According to BEEF-vdW, neutral antisite Cr on the Ni sublattice (Cr_Ni) (site 3 of 4) in CrNi9Cu2 (No. 123) (48-atom cell, from the pure elements) (remark: doubtful: it includes the strain energy of another functional's geometry) has a formation enthalpy of 0.52 eV.

According to r²SCAN+D3(BJ), magnesium orthosilicate (No. 164) has a calculated largest eigenvalue gap in the neighborhood of the Fermi level of 5.723 eV and a calculated HOMO-LUMO energy gap ΔE_HL of 5.723 eV. When Mg2SiO4 (forsterite, Pnma) is measured, the optical gap is 7.5 eV (single crystal, onset of absorption, possibly excitonic, band gap may be higher, optical transmission).

According to HSE06 hybrid DFT, neutral antisite C on the N sublattice (C_N) in CrTiCN (No. 2) (32-atom cell) (remark: doubtful: the cells may differ in a second way, such as a distortion that only some of them made, so their differences needn't come from the stated change) has a maximum spin magnetic moment on a single atom of 2.354 μB.

At the MACE-MPA-0 (machine-learned potential) level, Hf6MnAs2 (No. 189) shows a VRH shear modulus G of 59.70 GPa, a polycrystalline Young's modulus (Hill) of 157.1 GPa, a second-order elastic constant C11 of 203.7 GPa, a second-order elastic constant C12 of 108.0 GPa, a second-order elastic constant C13 of 116.0 GPa and a second-order elastic constant C33 of 191.8 GPa.

According to HSE03, ZnHfN2 (R-3m) has a calculated smallest valence-to-conduction band gap at the same k-point of 3.000 eV.

At the HISS level, substitutional Eu on the Sr site (Eu_Sr) in SrCuAl2 (No. 166) (1 in 8) shows a DOS near E_F (about ±0.4 eV) of 0.371 states/eV per atom, a near-E_F spin polarization of -13.01 %, a net μ_spin per cell of 10.95 μB and a maximum spin magnetic moment on a single atom of 7.148 μB.

At the rMS-RPBEl level, the ordered Mg0.25Hg0.25Zn0.5S(11-20) surface (No. 160) (9.8 Å film) shows a calculated band gap of 2.03 eV.

According to SOGGA, a neutral vacant As site (Va_As) in La2PdAs (No. 63) (32-atom cell, from the pure elements) (remark: doubtful: it includes the strain energy of another functional's geometry) has a formation enthalpy of 3.64 eV.

At the LDA+SOC level, the vanadium monoxide(001) surface (No. 129) (13.4 Å film) (remark: doubtful) shows a work function of 3.26 eV.

At the MACE-MPA-0 (machine-learned potential) level, MgZr4N5 (No. 87) shows a bulk elastic modulus of 215 GPa.

At the r2SCAN meta-GGA level, neutral antisite Co on the Ti sublattice (Co_Ti) (12-fold site) in Ti2NbCo3 (No. 74) (24-atom cell) shows a DOS near E_F (about ±0.4 eV) of 0.684 states/eV per atom, a near-E_F spin polarization of 9.83 %, a net μ_spin per cell of 11.39 μB and a maximum spin magnetic moment on a single atom of 1.698 μB.

At the MACE-MPA-0 (machine-learned potential) level, Ti3Ir2NiGa3 (P-62m) shows a bulk elastic modulus of 146 GPa.